Simulation summary

| Formula | Symmetry | Case | Functional | Remark | Result |
|---|---|---|---|---|---|
| monoclinic InGaZnO₄ (indium gallium zinc oxide) | P2/m | substitutional Pt on the Ga site (Pt(Ga)), Ga and Zn ordered in rows, charge 0, spin 1/2, about Cs symmetry, nucleus: Ga with 5 O at 1.91 to 2.02 Å, 3.14 Å from the atom with the most spin | hybrid DFT (HSE06) | the isotropic part lacks core polarization | principal ⁶⁹Ga hyperfine value (smallest in size) -26.5 MHz; principal ⁶⁹Ga hyperfine value (middle in size) -27.4 MHz; principal ⁶⁹Ga hyperfine value (largest in size) -27.6 MHz |
| a-InGaZnO (In:Ga:Zn = 10:1:1) with one O atom replaced by N | - | at an O site with original In–O bond lengths of 2.07, 2.10 and 2.16 Å, EF at the CBM, referenced to ½N₂ and ½O₂ | hybrid DFT (HSE06) | a learned potential made the glass; not checked against measurements, and a related check on crystals missed; one site in one model | formation energy (charge +1) 5.22 eV; formation energy (charge -1) 4.89 eV |
| amorphous mixed oxide of indium, gallium and zinc in the atomic proportions 2:1:3 | - | Ga atom (neighbours O at 1.82, 1.83 and 1.91 Å; nearest metal Ga at 2.81 Å; 2.03 Å from the defect) with the most spin in its sphere at an O vacancy (charge +1; the missing O was bonded to 1 In, 1 Ga and 1 Zn; nearest metals Ga at 2.0 Å, Zn at 2.2 Å, In at 2.3 Å, In at 2.9 Å and Zn at 3.2 Å) | HSE06 on r2SCAN geometries | a learned potential made the glass; this form is never the stable one in HSE06 | net s spin on the atom (in its PAW sphere) 0.082 electrons; net p spin on the atom (in its PAW sphere) 0.099 electrons; net d spin on the atom (in its PAW sphere) 0.006 electrons |
| H-passivated Si(001)-(2×1) with +3.0% biaxial in-plane strain | - | reaction Si2H6(g) + H* → SiH3* + SiH4(g) (exchange with a surface group; the molecule's Si atom gives one of its own H atoms to the leaving group, and takes the surface's) at a surface Si atom, 2.51 nm² simulation cell | transition-state theory on r2SCAN+rVV10 | not checked against measurements | log10 of the rate of crossing the barrier in s⁻¹ (from the gas at 1 Torr, per free site, 400 °C) -9.2; log10 of the rate of crossing the barrier in s⁻¹ (from the gas at 1 Torr, per free site, 600 °C) -6.4; log10 of the rate of crossing the barrier in s⁻¹ (from the gas at 1 Torr, per free site, 800 °C) -4.6; log10 of the rate of crossing the barrier in s⁻¹ (from the gas at 1 Torr, per free site, 1000 °C) -3.4; log10 of the rate constant of crossing the barrier in s⁻¹ (from the adsorbed state, 400 °C) -1.2; log10 of the rate constant of crossing the barrier in s⁻¹ (from the adsorbed state, 600 °C) 2.1 |
| amorphous SiO₂ surface with an OH density of 4.1 nm⁻² | - | reaction Ru(acac)2(CO)2 → Ru(acac)2(CO)* + CO (Ru(acac)2(CO)2 = bis(acetylacetonato)dicarbonylruthenium), 10 Pa gas pressure, 1.45 nm² cell | transition-state theory on HSE06-D3(BJ)//r2SCAN+rVV10 | r2SCAN+rVV10 missed its lab check on sticking probabilities; one patch of a glass that a learned potential made; the slab has a lower form; with estimated vibrations | log10 of the net rate per site in s⁻¹, ignoring competing reactions (150 °C) -10.6; log10 of the net rate per site in s⁻¹, ignoring competing reactions (250 °C) -9.3; log10 of the net rate per site in s⁻¹, ignoring competing reactions (350 °C) -8.4; log10 of the net rate per site in s⁻¹, ignoring competing reactions (450 °C) -7.8 |
| the gas-phase dissociation Ni(MeCp)(OH)⁺ → Ni(OH) + MeCp⁺ | - | - | ωB97M-V//ωB97X-D3(BJ) | not checked against measurements; spin-contaminated; a ground state's spin is unsure | dissociation energy at 0 K 3.52 eV |
| O-precovered Ru(0001) (0.25 ML, hcp sites, 2×2) | - | C atom (bonded to 3 H and C) of intact adsorbed RuCpEt(CO)2, coverage = 0.99/nm2 | PBEsol ΔSCF on r2SCAN+rVV10 geometries | not checked against measurements; at best metastable, as a reacted form is lower; the hole is probably overscreened in this small cell | core-level C 1s binding-energy shift (relative to C bonded to 3 H and C in gaseous RuCpEt(CO)2, after adding the adsorbate-free surface's work function) -0.21 eV |
| O on B's site beside a vacancy of N in free-standing monolayer h-BN | - | - | r2SCAN+rVV10 | the same atoms are lower as another defect; not checked against measurements | formation energy when neutral (from O2 gas, α-B and N2 gas) 9.53 eV |
| conversion of [Si(OH)₄] to [Si(C₆H₄NO₂)(OH)₃] in water with uptake of C₆H₅NO₂ and release of H₂O | - | ligand, in any protonation state: picolinate | ωB97M-V/SMD//B3LYP-D4 with 12 explicit outer waters | not checked against measurements, and ωB97M-V/SMD's mean absolute error on binding constants is 1.8 log units | log10 of the equilibrium constant at 25 °C -5.4; standard Gibbs energy of reaction at 25 °C 31.0 kJ/mol |
| two-Si-backed N dangling-bond trap near Si₃N₄ on polar-face Al₀.₂₅Ga₀.₇₅N | - | 5.2 Å into the amorphous Si3N4 from interface 1, the metal face, (0001), of Al0.25Ga0.75N against Si3N4, total charge +1, reaction: N-H + H on an anion → bare N + H2 | DFT (r2SCAN) | one path at one site in one model; the bonds that change differ from those named; not checked against measurements | energy of the initial state relative to the neutral dangling bond alone, H2 in the gas and a hole at the valence edge of Al0.25Ga0.75N -4.57 eV; energy of the final state relative to the neutral dangling bond alone, H2 in the gas and a hole at the valence edge of Al0.25Ga0.75N -0.87 eV |
| monoclinic HfZrO₄ (hafnium zirconate) | P2₁ | N interstitial (Nᵢ), ordered alloy, elemental reference states for all atomic chemical potentials | hybrid DFT (HSE06) | a lower state may be missing; not checked against measurements | formation energy with Fermi level in mid gap 4.69 eV; most stable charge with Fermi level in mid gap 0.00 e; formation energy with Fermi level at valence band top (charge +3) -0.67 eV; formation energy with Fermi level at valence band top (charge +1) 2.44 eV; formation energy with Fermi level at valence band top (charge 0) 4.69 eV; formation energy with Fermi level at valence band top (charge -1) 7.58 eV |
| gaseous MoCp(OH)⁺ | - | quartet, cation of: (cyclopentadienyl)(hydroxo)molybdenum | ωB97M-V//ωB97X-D3(BJ) | the doublet is spin-contaminated, so the true gap may differ much | electronic energy of the doublet relative to the quartet 0.40 eV |